First-principles data

Crystal & Symmetry & Functional & Elastic stiffness constant C44 [GPa] & Poisson's ratio (Voigt–Reuss–Hill average) & vL (polycrystal) [km/s] & Transverse sound velocity vt of the polycrystalline aggregate [km/s] & θD from elastic constants [K] \\
\hline
Ga7NP3Bi3 & R3m & PET-OMat-S (machine-learned potential) & 18.29 & 0.373 & 3.300 & 1.485 & 171.7 \\
CaB2ZrO6 & R-3c & MACE-MPA-0 (machine-learned potential) & 28.53 & 0.316 & 6.911 & 3.587 & 523.9 \\
Mg2MoPt3 & P4/mmm & MACE-MPA-0 (machine-learned potential) & 99.82 & 0.291 & 4.634 & 2.515 & 334.1 \\
W4C2SiGe & P-6m2 & PET-OMat-S (machine-learned potential) & 106.9 & 0.352 & 4.960 & 2.373 & 335.9 \\